Computed values

formula & symmetry & case & method & remark & result \\
\hline
KIrO$_2$ & P6$_3$/mmc, #194 & - & PET-OMAD-S (machine-learned potential) & - & C44 47.86 GPa; Poisson's ratio (Hill) 0.270; polycrystalline longitudinal sound velocity 5.070 km/s; S-wave velocity of the polycrystalline material 2.845 km/s; Debye temperature derived from elastic moduli 404.4 K \\
CsGaTe$_2$ & C2, #5 & - & B3PW91 & - & calculated bandgap energy 2.67 eV \\
Heusler MnCo$_2$Si & - & +1.5% biaxial strain in the (110) plane & HSE06 & without LO-TO splitting & highest Γ-point phonon frequency 323 cm⁻¹ \\
InGa$_3$AlSb$_5$ & R3m, #160 & -2% biaxial strain in the (0001) plane & r2SCAN+SOC & - & E(ε) − E(0) 8.939 meV per atom; mean in-plane stress (negative in compression) -2.448 GPa \\
ZnTl$_2$Se$_4$ & I-4, #82 & - & PET-OMAD-S (machine-learned potential) & - & lowest ω$_{opt}$(Γ) (< 0 if imaginary) 50.76 cm⁻¹; mean phonon thermal conductivity κ$_{ph}$ at a temperature of 300 K 2.201 W/mK; lattice contribution to the thermal conductivity normal to the c axis at 300 K 2.254 W/mK; lattice contribution to the c-axis thermal conductivity at 300 K 2.096 W/mK; direction-averaged lattice contribution to the thermal conductivity at 300 K with every element isotopically pure 2.229 W/mK \\
SrGaAs & P3m1, #156 & - & r2SCAN & - & V/N 26.0 A^3/atom \\
Rh$_3$Al & P6$_3$/mmc, #194 & on the lattice of Rh3In & PBEsol & - & room-temperature resistivity 50.7 μΩ·cm \\
In$_5$GaAs$_2$Sb$_4$ & C2, #5 & +4.5% biaxial strain in the (001) plane & AM05 & - & calculated bandgap energy 0.00 eV \\